Simulation summary

With r²SCAN+rVV10, we obtain for PbInBrF<sub>2</sub> [#11] a hole eff. mass (a direction) of 1.4 m_0, a hole effective mass along the b axis of 2.2 m_0 and an out-of-plane hole effective mass (⊥ ab) of 47 m_0.
Calculations on Rb<sub>3</sub>Ho<sub>2</sub>YS<sub>6</sub> [#12] with r²SCAN+rVV10 yield a hole effective mass along the b axis of 0.65 m_0, a hole eff. mass (a direction) of 0.65 m_0 and an out-of-plane hole effective mass (⊥ ab) of 4.5 m_0.
Calculations on C<sub>8</sub>H<sub>3</sub>ClO<sub>3</sub> [#2] with r²SCAN+rVV10 yield a valence-band hole effective mass at an angle of 2° to a of 1.7 m_0 and a hole effective mass at 8° from the b axis of 25 m_0.
With r²SCAN, we obtain for barium platinate [#185] a hole effective mass m<sub>h</sub>* in the (001) plane of 10 m_0 and a c-axis hole mass m<sub>h</sub>,c of 1.3 m_0.